Co(CH₂CHCH) adsorbed on the Co (0001) facet by RPBE//rev-vdW-DF2 (remark: the same calculation in rev-vdW-DF2 missed its lab check) -> formation energy, ΔE_form, using solid Co, CH₄ gas and H₂ gas as references 4.85 eV
Ru(cyclo[CCHCHCHCH]) adsorbed on Ru(0001) precovered with 3.9 O per nm², 1.02 nm² cell by rev-vdW-DF2 (remark: this method missed its lab check on clean surfaces) -> formation energy, ΔE_form, using solid Ru, CH₄ gas and H₂ gas as references 6.37 eV, change in E_ads with respect to the pristine surface (positive = less strongly bound) 0.98 eV
H_i near the Al₂O₃/4H-SiC(0001) interface, 5.2 Å into the 4H-SiC from interface 1, the Si face, (0001), of 4H-SiC against Al2O3, bonded to 1 C + 1 Si at charge +1, bonded to 4 Si at charge -1, Fermi level at the VBM of 4H-SiC, against H2 molecules by HSE06 (remark: one site in one model; not checked against measurements) -> E_f (q = +1) 0.61 eV, E_f (q = 0) 3.08 eV, E_f (q = -1) 4.20 eV
substitutional nitrogen impurity (N_O) in amorphous In-Ga-Zn-O of composition In:Ga:Zn = 3:1:2, at an O site originally bonded to Ga at 1.88 Å, Zn at 1.98 Å, In at 2.11 Å, In at 2.27 Å, Fermi level at the conduction band minimum, against ½N2 and ½O2 by HSE06 (relaxed in HSE06) (remark: a learned potential made the glass; not checked against measurements, and a related check on crystals missed; one site in one model; may include the glass's own relaxation) -> E_f (q = +1) 5.30 eV, E_f (q = -1) 3.40 eV
self-trapped holes (a peroxide at charge +2) in amorphous Ga2O3, on atoms within a few Å of an O site at the top of the valence band, originally bonded to Ga at 1.84 Å, Ga at 1.90 Å, Fermi level at the conduction band minimum, against the perfect film by DD-PBE0 (remark: a learned potential made the glass; not checked against measurements, and a related check on crystals missed; a single hole may be bound too weakly; one site in one model; includes a lasting rearrangement of the glass) -> E_f (q = +1) 2.92 eV
W(CH3C(CH2)(CH3)N) adsorbed on Si-terminated tetragonal WSi2(112) by rev-vdW-DF2 (remark: this method missed its lab check) -> energy of formation from W(s), CH₄(g), NH₃(g) and H₂(g) 2.73 eV
H interstitial near the amorphous HfO₂/amorphous InGaZn₄O₇ interface, 3.4 Å into the amorphous InGaZn4O7 from interface 1, bonded to 1 O at charge +1, bonded to 2 Zn at charge -1, Fermi level at the VBM of amorphous InGaZn4O7, against H2 molecules by HSE06 (remark: one site in one model; not checked against measurements) -> E_f (q = +1) -2.98 eV, E_f (q = -1) 3.83 eV
AlH2Cp adsorbed on Al/Ir-terminated IrAl(110) by r2SCAN+rVV10//rev-vdW-DF2 (remark: the same calculation in rev-vdW-DF2 missed its lab check; a bond is so stretched that an adsorbate may be little more than its pieces) -> formation energy (against AlH2Cp(g)) -4.72 eV, formation energy, ΔE_form, using solid Al, CH₄ gas and H₂ gas as references 2.69 eV
CH₂CNCH₂ adsorbed on the Cu (111) facet by RPBE//rev-vdW-DF2 (remark: the same calculation in rev-vdW-DF2 missed its lab check) -> E_f [CH₄(g)/NH₃(g)/H₂(g) reference] 6.15 eV
IrO(MeCp) adsorbed on Ir(211) by RPBE//rev-vdW-DF2 (remark: the same calculation in rev-vdW-DF2 missed its lab check) -> energy of formation from Ir(s), CH₄(g), H₂O(g) and H₂(g) 7.14 eV
absorbed moisture (a single H2O, molecular or as two -OH groups) in InGaZnO₄ quenched to the amorphous state at 270 K/ps, at a site beside a void where it rests at charge 0 as two hydroxyls, with O bonded to Ga at 1.91 Å, In at 2.22 Å, Zn at 2.35 Å, and O bonded to Zn at 2.00 Å, Zn at 2.06 Å, In at 2.25 Å, Fermi level at the conduction band minimum, against water vapour by HISS (remark: a learned potential made the glass; not checked against measurements, and a related check on crystals missed; without dispersion; one site in one model; includes a lasting rearrangement of the glass) -> E_f (q = 0) -1.80 eV
Al(CH₃)₃Cl adsorbed on the Rh (111) facet by rev-vdW-DF2 (remark: this method missed its lab check; a pose with a barely broken bond is lower; some starts fell apart, so it may be short-lived) -> energy of formation from Al(s), CH₄(g), HCl(g) and H₂(g) -0.21 eV